Computed values

| compound | symmetry | system | functional | result |
|---|---|---|---|---|
| SrNiCoSn2 | P4/nmm, #129 | - | r2SCAN meta-GGA | N(E) within ~0.2 eV of EF 0.847 states/eV per atom |
| Hf2IrSi2 | P4/mbm | +3% shear strain between [100] and [001] | r2SCAN meta-GGA | N(E) within ~0.2 eV of EF 0.377 states/eV per atom; elastic strain energy 6.050 meV/atom; stress in shear 3.966 GPa |